Calculated properties

When trigonal WMo3Se3Te5 in #156 is calculated with HSE03, the calculated lowest direct bandgap is 1.015 eV. We ran DFT (PBEsol) on tetragonal CoS in #87 and found that its mean density of states in a window of roughly ±0.2 eV centred on EF is 0.695 states/eV per atom. When tetragonal ordered CdS0.5Te0.5 in #122 is calculated with GLLB-SC, the harmonic average of the effective mass of holes over crystal directions is 0.295 m_0. When tetragonal Ta8Cd in #139 is calculated with PET-OMAD-S (machine-learned potential) (remark: without LO-TO splitting), the maximum zone-center phonon frequency (no LO-TO splitting) is 169 1/cm.